Computed values

We ran r2SCAN meta-GGA on Hf2Mn3Fe (R-3m, rhombohedral) and found that its net magnetic moment μ is 0.9 μB per atom. We ran r2SCAN+SOC on eriochalcite (H4CuO2Cl2) (at 7.5 GPa) and found that its net magnetic moment μ is 0.1 μB per atom. We ran PBEsol+SOC on Ba2CoHgO4 (P2/m, monoclinic) and found that its net magnetic moment μ is 0.4 μB per atom. We ran PBEsol+SOC on Heusler TiCo2Al and found that its net magnetic moment μ is 0.2 μB per atom. Experiment gives it a saturation moment per atom of 0.175 μB (L2_1). When SmSI (R-3m, rhombohedral) is calculated with rev-vdW-DF2, the net magnetic moment μ is 1.7 μB per atom. When Ca2NiN2 (I4/mmm, tetragonal) is calculated with mBEEF, the net magnetic moment μ is 0.0 μB per atom. We ran optB88-vdW on Mn2CuCoSe4 (P-42m, tetragonal) (remark: doubtful) and found that its net magnetic moment μ is 0.8 μB per atom. When Pd7Ni3 (C2/m) is calculated with r2SCAN meta-GGA, the net magnetic moment μ is 0.5 μB per atom. When RhNi3Ag2 (Amm2, orthorhombic) is calculated with r2SCAN+rVV10, the net magnetic moment μ is 0.5 μB per atom. When barium iron tantalate (Ba2FeTaO6) (P4/mmm, tetragonal) (+1.6% biaxial strain in the (001) plane) is calculated with r2SCAN+SOC (remark: not the ground state), the net magnetic moment μ is 0.5 μB per atom. We ran PBEsol+SOC on chromium monoxide (CrO) (P42/mmc, tetragonal) (remark: not the ground state) and found that its net magnetic moment μ is 1.6 μB per atom. We ran AM05 on CoNi2Al (P4/mmm) (on the lattice of CoNi2Ga) and found that its net magnetic moment μ is 0.4 μB per atom. We ran DFT (PBEsol) on LuCo (Pm-3m, cubic) and found that its net magnetic moment μ is 0.1 μB per atom. When Fe3CoPdMn (P3m1) (at 10 GPa) is calculated with HSE06 hybrid DFT, the net magnetic moment μ is 2.5 μB per atom. We ran DFT (PBEsol) on RuCo3 (P4/mmm) (on the lattice of FeCo3) and found that its net magnetic moment μ is 1.2 μB per atom. When Au2AlFeO4 (R-3m, rhombohedral) is calculated with HSE06 hybrid DFT, the net magnetic moment μ is 0.6 μB per atom.